## Si(111), with one Cl on each top Si atom, etch step Cl2(g) → Cl (held as an anion, near the surface but with no covalent bond to it) + Cl (on its neighbour Si and a further Si), with the surface's Si-Si parted (the first reaction of Cl2 near the Si-Si back bond of (*Si)3SiCl), 1.15 nm² cell
HSE06-D3(BJ)//r²SCAN+rVV10 with a ωB97M-V cluster correction results
remark: r2SCAN+rVV10 missed its lab check on barriers; another bond may react more easily
activation barrier (from the adsorbed state): 2.06 eV
transition-state energy (relative to the separated reactants): 1.93 eV
reverse barrier: 0.17 eV
overall barrier (largest rise from any state to a later one): 2.06 eV

## OH-terminated SiO₂(101) (α-cristobalite, single silanols, 4.9 OH nm⁻²), etch step (*O)3Si(CH3) + H2O(g) → (*O)2Si(CH3)(OH) + *OH (H2O breaking the Si-O back bond), 1.63 nm² surface cell
RPBE//r²SCAN+rVV10 results
remark: r2SCAN+rVV10 missed its lab check on barriers
activation barrier (from the adsorbed state): 2.15 eV
transition-state energy (relative to the separated reactants): 1.89 eV
reverse barrier: 1.49 eV